DFT results

[DFT (PBEsol)] CdHg3S3Te (R3m, #160): crystal density = 7.086 g/cc, mean NN distance = 2.577 Å, lattice constant a = 8.523 Å, lattice constant c = 10.48 Å, Hg-site bond length averaged over the 4 nearest neighbours = 2.622 Å